CdAl₅ (001) in P2/m, d_slab = 7.2 Å by WC → work function φ 4.03 eV
InGaPAs (112̄0) in P3m1, d_slab = 6.2 Å by HSE06@PBE → E_vac − E_CBM 4.12 eV
Tl2O in R-3m, sheet, 1 layer by rVV10 → CBM effective mass 0.14 m0
HfGeTe₄ in Cmc2₁, neutral germanium self-interstitial, supercell of 36 atoms by PBE → largest on-site spin moment 0.000 μB
YCN in C2/m, (010) surface, 9.3 Å film by r2SCAN → mean nearest-neighbour distance 1.665 Å, extent of the slab's atomic coordinates along the surface normal 7.867 Å, minimum interatomic distance 1.252 Å
TaNb2V3N6 in P31m by PBEsol → average volume per atom 11.6 A^3/atom
Si₃Ge₂C₃ (110) in Fmm2, d_slab = 11.9 Å by PBE → work function φ 4.77 eV
BaEuO₂ in P4/mmm by PBE+D4+U → net spin moment 1.75 μ_B/atom